Computed values

wurtzite InN (P6<sub>3</sub>mc), native indium interstitial (In<sub>i</sub>) / r2SCAN with HSE06 band edges (remark: further charges may be stable) / transition level ε(+3/+2) measured from the VBM 0.63 eV / transition level ε(+3/+2) measured down from the CBM 0.04 eV / transition level ε(+2/+1) measured from the VBM 0.66 eV / transition level ε(+2/+1) measured down from the CBM 0.02 eV / transition level ε(+1/0) measured from the VBM 0.67 eV / transition level ε(+1/0) measured down from the CBM 0.00 eV
double perovskite NaCa<sub>2</sub>IO<sub>6</sub>, magnesium atom occupying a sodium lattice site (Mg<sub>Na</sub>), in equilibrium with the phases into which the crystal would decompose / r2SCAN with HSE06 band edges / charge-state +1 formation energy (E<sub>F</sub> at the VB maximum) -1.53 eV